- a-SiO2 slab with 4.1 surface OH per nm², reaction O-[C5H15N2Si]* + MoCl5 → O-MoCl4* + [C5H15N2Si]Cl at a full inhibitor layer of tris(dimethylamino)(methyl)silane (bound by SiMe(NMe2)3 + H* → SiC5H15N2* + C2H7N; 1.4 per nm²), less one molecule per cell,, slab cell with a surface area of 1.45 nm²: r2SCAN+rVV10 (remark: one patch of a glass that a learned potential made; the slab has a lower form) reacting Si-Cl distance at the transition state 2.54 Å, reacting Mo-O distance at the transition state 2.25 Å, reacting Si-O distance at the transition state 2.18 Å, reacting Mo-Cl distance at the transition state 2.37 Å